Calculated properties

anti-NiAs-type NbN, +3% strain along [11-20], no Poisson relaxation by rev-vdW-DF2 -> density of states within about 0.2 eV of the Fermi level 0.218 states/eV per atom, mean Fermi velocity 4.385 10⁵ m/s
Ni4Ru5Cu (space group P4/mmm) by r2SCAN -> formation energy 0.2 eV per atom
Hf3TiS2Se6 (space group C2/m) by r2SCAN+D3(BJ) -> lattice constant a 13.78 Å, lattice constant b 3.667 Å, lattice constant c 12.70 Å, density 6.546 g/cm³, mean distance to the nearest neighbour 2.572 Å, β of the conventional cell 117.6 °
Zn4Sn3SiAs8 (space group C2, monoclinic), using the Zn4SiGe3As8 cell parameters by PBEsol -> computed band gap 0.0 eV
V5In (space group Cmmm, orthorhombic) by HSE06 -> computed band gap 0.0 eV
ScAgCu2F8 (space group I-4, tetragonal) by PBEsol -> volume 12 Å³ per atom
Au3Cu2 (space group P-3m1, trigonal), ε_[11-20] = +1.2%, uniaxial by PBEsol -> volume 16 Å³ per atom
Nb2VN3 (space group Cm) by r2SCAN -> density of states within about 0.4 eV of the Fermi level 0.259 states/eV per atom